First-principles data

| formula | symmetry | system | theory | remark | result |
|---|---|---|---|---|---|
| corundum V2O3 | R-3c | - | rev-vdW-DF2+U | - | magnetic moment 0.80 μB/atom |
| Mg2ZnCl6 | C2/m | sheet, 1 layer | PET-OMat-S+D3(BJ) (machine-learned potential) | - | cleavage energy E$_{cl}$ 0.20 J m-2 |
| MgMnO$_{3}$ ilmenite | - | neutral missing magnesium atom, 40-atom cell | r2SCAN | - | M$_{tot}$ per cell 2.001 μ_B; largest local magnetic moment (spin contribution) 2.802 μ_B |
| niobium vanadium carbide Nb$_{2}$VC$_{3}$ | No. 71 | - | PBEsol | - | average distance d$_{avg}$ from V to the 6 nearest atoms 2.146 Å |
| MgScGaSnN$_{4}$ | No. 6 | under +3.6% of biaxial strain in the (100) plane (on the ordered crystal's own axes) | PBEsol | - | lattice constant a 5.129 Å; lattice constant b 3.491 Å; c lattice constant 6.116 Å |
| Cd$_{3}$ZnSe$_{2}$Te$_{2}$ | No. 156 | (11$\bar{2}$0) surface, 6.7 Å film | PBE | - | ionization potential 5.59 eV |
| zirconium tantalum carbide ZrTa$_{2}$C$_{3}$ | No. 164 | - | PET-OMAD-S (machine-learned potential) | - | atomic volume 11.4 Å^3/atom |
| calcite calcium carbonate | - | chlorine replacing oxygen, 1 in 24 | r2SCAN | - | calculated maximum bandgap in the neighbourhood of the Fermi energy 2.463 eV; calculated energy of the lowest unoccupied state relative to the highest occupied state 2.264 eV |
| PaC$_{2}$ (protactinium dicarbide) | No. 139 | - | LDA | doubtful: it includes the strain energy of another functional's geometry | ΔH$_{f}$ -0.26 eV per atom |
| ordered Hf$_{0.75}$Zr$_{0.25}$N | No. 221 | - | PBEsol | - | ΔH$_{f}$ -1.97 eV per atom |
| In2Al5AsSb6 | P1 | neutral In-on-Sb antisite (site 5 of 6), 28-atom cell, from the pure elements | r2SCAN | doubtful: it includes the strain energy of another functional's geometry | E$_{form}$ 2.10 eV |
| Cu2InAlO4 | P-3m1 | neutral In-on-Al antisite, 32-atom cell, from the pure elements | PET-OMat-S (machine-learned potential) | - | E$_{form}$ 3.25 eV |
| stannite copper cadmium germanium selenide | No. 121 | (100) surface, 14.3 Å film | PBEsol | - | avg. NN distance r$_{NN}$ 2.372 Å; film thickness measured between the outermost atomic centers 14.47 Å; shortest interatomic distance 2.236 Å |
| Cd3ZnS4 | P3m1 | neutral Cd vacancy (site 1 of 3), 32-atom cell, from the pure elements | MACE-MPA-0+D3(BJ) (machine-learned potential) | - | E$_{form}$ 2.96 eV |
| ordered CaTe$_{0.75}$Se$_{0.25}$ | No. 221 | chlorine replacing selenium, 1 in 4 | MACE-MPA-0 (machine-learned potential) | - | ΔE$_{sub}$ -0.06 eV |
| lutetium aluminum gallium boride Lu$_{2}$AlGaB$_{8}$ | No. 38 | neutral missing lutetium atom, 24-atom cell | r2SCAN | - | electronic density of states near the Fermi level (within about 0.4 eV) 0.139 states/eV per atom |